Task: estimate the r²SCAN result for a Ga atom (bonded to 4 O; 3.38 Å from the defect) at an O vacancy holding two H (charge 0; as two H on metals; the missing O was bonded to 1 Ga and 2 Zn; nearest metals Zn at 1.7 Å, Ga at 2.2 Å, Zn at 2.6 Å, Zn at 3.3 Å and Ga at 3.7 Å) in amorphous InGaZnO4 of low density (5.53 g/cm³) (remark: such values missed their lab check; a learned potential made the glass; includes a lasting rearrangement of the glass; the sign means little, as η is near 1).
Answer: ⁷¹Ga C_Q 17.1 MHz and asymmetry parameter of the nuclear quadrupole interaction 0.92